A surface Si atom (bonded to 3 Si, and to Cl of the adsorbate; 0.5 Å below the adsorbate-free surface's top heavy atom) beside intact adsorbed SiMe3Cl on Si(100)-p(2×2) (clean, buckled dimers) (coverage = 0.85/nm2) was studied in r2SCAN+rVV10 (remark: at best metastable, as a reacted form is lower), where its d_min(Si–Si) equals 2.35 angstrom, its upper end of the Si–Si bond-length range equals 2.41 angstrom and its distance from surface Si to the bonded Cl atom of the adsorbate equals 2.44 angstrom.